With r2SCAN+rVV10, we obtain for a neutral Cl antisite on the S site in Mn2SCl2 in C2/m, monoclinic (30-atom cell, μ_i = μ_i(pure element)) an energy of formation of 1.11 eV.
With MACE-MPA-0 (machine-learned potential), we obtain for a neutral Ge vacancy defect (site 1 of 2) in Si4Ge3Sn in Pmm2, orthorhombic (32-atom cell, μ_i = μ_i(pure element)) an energy of formation of 1.18 eV.
Calculations on neutral O at an interstitial site in Mg3Y3IrCuZn in P3, trigonal (27-atom cell, μ_i = μ_i(pure element)) with DFT-PBEsol yield an energy of formation of -4.38 eV.
Calculations on a neutral Sn antisite on the Y site in MgYSn2 in P4/mmm, tetragonal (32-atom cell, μ_i = μ_i(pure element)) with DFT-PBEsol yield an energy of formation of 2.34 eV.
With DFT-HSE06, we obtain for a neutral Zn vacancy defect (site 2 of 5) in La2Zn7Ga in P-4m2, tetragonal (30-atom cell, μ_i = μ_i(pure element)) (remark: doubtful: it includes the strain energy of another functional's geometry) an energy of formation of 1.08 eV.
With DFT-PBEsol, we obtain for a neutral Ca antisite on the Ga site (8-fold site) in CaIrGa3 in I4mm, tetragonal (25-atom cell, μ_i = μ_i(pure element)) an energy of formation of 0.79 eV.
Calculations on a neutral Al antisite on the Na site in Na2H4AlO4Cl in P4/nmm, tetragonal (48-atom cell, μ_i = μ_i(pure element)) with DFT-PBEsol (remark: doubtful: the cell's symmetry or starting geometry may have kept it from a lower structure) yield an energy of formation of 4.31 eV.
With DFT-HSE06, we obtain for a neutral Cl vacancy (site 2 of 3) in Hg2AsCl2 in C2/m (40-atom cell, from the pure elements) (remark: doubtful: it includes the strain energy of another functional's geometry) an energy of formation of 1.77 eV.